Calculated properties

Compound; System; Theory; Remark; Result
clean Si(111)-2×2 with adatoms; "reaction SiH3CH3(g) → SiH3* + CH3* (dissociative adsorption; SiH3 goes to the Si rest atom and CH3 to the Si adatom) at an adatom and the nearest rest atom (bare Si and bare Si), 1.54 nm² supercell"; rev-vdW-DF2//r²SCAN+rVV10; not checked against measurements; "initial-state adsorption energy ΔE_ads (negative if energetically favourable) -0.38 eV; reaction energy relative to the separated reactants -1.85 eV"
α-cristobalite SiO2(101) with 4.9 single silanols per nm²; "reaction O-SiMe3* + SiH(NMe2)3 → O-SiH(NMe2)2* + SiMe3(NMe2) (inhibitor's displacement; following O-H* + SiMe3(NMe2) → O-SiMe3* + HNMe2; the grafted Si is bonded to one O of the surface), 1.63 nm² cell"; ωB97M-V//r²SCAN+rVV10; not checked against measurements; "binding energy before reaction (negative if bound) -1.07 eV; ΔE_rxn from the separated reactants to the separated products -0.02 eV; overall reaction energy at the best site found, separated reactants to separated products -0.15 eV; ΔE_rxn from the separated reactants to the adsorbed products, prior to desorption -0.57 eV; desorption energy E_des (gaseous product) 0.56 eV"